DFT-r2SCAN gives the (100) surface plane of nickel monosilicide (NiSi) [Pnma, No. 62] (MnP-type structure, axes b < a < c, 15.3 Å slab, with a stepped cut in a cell of 6.49 × 6.49 Å at 118°, on one of the slab's two faces, for the outermost Si atom) (remark: may depend on the slab's thickness) a q$_{Bader}$ of 0.24 e and a d$_{min}$(Si-Ni) of 2.175 Å.
DFT-r2SCAN gives the (100) surface plane of KTO (KTaO$_3$) [Pm$\bar{3}$m, No. 221] (cubic perovskite, 16.0-Å slab with a stepped surface, in-plane cell 5.64 × 5.64 Å, O atom 2.02 Å deeper than the outermost atom) (remark: may depend on the slab's thickness) a q$_{Bader}$ of -1.27 e and a d$_{min}$(O-Ta) of 1.963 Å.
DFT-r2SCAN gives the (210) surface plane of table salt (NaCl) [Fm$\bar{3}$m, No. 225] (16.3 Å thick slab, stepped cut, 5.60 × 12.52 Å surface cell, topmost Cl atom) a q$_{Bader}$ of -0.89 e and a d$_{min}$(Cl-Na) of 2.738 Å.
DFT-r2SCAN gives the (10$\bar{1}$0) surface plane of molybdenum monocarbide (MoC) [P$\bar{6}$m2, No. 187] (WC prototype, 17.7 Å slab, stepped termination, in-plane cell 5.64 × 5.82 Å, on one of the two slab faces, C atom lying 0.17 Å below the outermost atom) a q$_{Bader}$ of -1.02 e and a d$_{min}$(C-Mo) of 2.054 Å.
DFT-r2SCAN gives the (111) surface plane of zinc telluride (ZnTe) [F$\bar{4}$3m, No. 216] (stepped cleavage, slab 21.2 Å thick, in-plane lattice vectors of 8.65 and 8.65 Å at 60° to each other, tellurium atom 0.16 Å deeper than the top atom of one face) (remark: may depend on the slab's thickness) a q$_{Bader}$ of -0.58 e and a d$_{min}$(Te-Zn) of 2.614 Å.
DFT-r2SCAN predicts that the (211) surface plane of cobalt aluminide (CoAl) [Pm$\bar{3}$m, No. 221] (Co atom 1.17 Å beneath the outermost atom of a slab with a stepped cut, thickness 16.1 Å, in-plane cell 4.88 Å × 7.98 Å) has a q$_{Bader}$ of -1.79 e and a d$_{min}$(Co-Al) of 2.363 Å.
DFT-r2SCAN gives the (11$\bar{2}$0) surface plane of zirconium diboride (ZrB$_2$) [P6/mmm, No. 191] (AlB$_2$ prototype, 15.8 Å slab, stepped termination, in-plane cell 5.49 × 7.10 Å, on one of the two slab faces, Zr atom lying 0.85 Å below the outermost atom) a q$_{Bader}$ of 1.62 e and a d$_{min}$(Zr-B) of 2.516 Å.